First-principles data

rhombohedral MgMnTa₂Se₆ (R3̄m, No. 166); r²SCAN+rVV10; density 7.40 g/cm³; energy above competing phases 185 meV/atom; cohesive energy 4.68 eV/atom; states at Fermi level 0.11 per eV per atom
monoclinic LaMo₂O₆ (C2/m, No. 12); r²SCAN+U; density 5.78 g/cm³; energy above competing phases 38 meV/atom
rhombohedral InMo₂N₃ (R3m, No. 160); r2SCAN; theoretical band gap 0.0 eV
rhombohedral Y₂MgCo₅Ni₄ (R3m, No. 160), double counting: fixed, bands: pbesol, kelvin: 600; PBEsol+DMFT at 600 K with a fixed double counting, paramagnetic; paramagnet's gap by DMFT 0.0 eV; mass enhancement by DMFT 2.11; electronic heat capacity coefficient γ by DMFT, per formula unit 106.1 mJ/(mol K²); paramagnet's largest lasting local moment along one axis by DMFT 0.84 μB; largest instantaneous local moment along one axis by DMFT 1.58 μB
monoclinic MoMnC(111̄) surface (P2₁/c, No. 14); PBEsol; work function 4.2 eV
K2Pt3HfTe2S4 (C2/m); r²SCAN+rVV10; density 6.87 g/cm³; cohesive energy 4.61 eV/atom
trigonal Al₂Si (P3̄m1, No. 164); r2SCAN; volume 15 Å³/atom
tetragonal AlO(NO₃) (I4̄, No. 82), (110) face; r²SCAN+rVV10; ionization energy 8.9 eV
orthorhombic Sr₃YScAs₄ (Pnma, No. 62); r2SCAN; density 4.35 g/cm³; energy above competing phases 73 meV/atom; cohesive energy 4.23 eV/atom
tetragonal Ti₅Si₃ (I4/mcm, No. 140); r2SCAN; density 4.43 g/cm³; energy above competing phases 27 meV/atom; cohesive energy 5.45 eV/atom; states at Fermi level 0.58 per eV per atom; vs experiment: Ti5Si3 (hexagonal, P63/mcm): density = 4.36 g/cm³
orthorhombic CoF₃ (Cmmm, No. 65); r²SCAN+U; shear modulus 51 GPa; Young's modulus 133 GPa
infinite-layer SrFeO₂; r²SCAN+U; density 5.25 g/cm³; energy above competing phases 26 meV/atom
trigonal Li₆Ni₂CuN₃(101̄0) surface (P3̄m1, No. 164); r2SCAN; ionization energy 2.4 eV
trigonal MgSnO (P3m1, No. 156); r²SCAN+rVV10; net magnetic moment 0.0 μB/atom
orthorhombic Al₂SnAs₂ (Amm2, No. 38); r²SCAN+rVV10; density 4.43 g/cm³; energy above competing phases 96 meV/atom; cohesive energy 3.81 eV/atom; states at Fermi level 0.10 per eV per atom
orthorhombic ScPdB (Pmmm, No. 47); r2SCAN; shear modulus 79 GPa; Young's modulus 203 GPa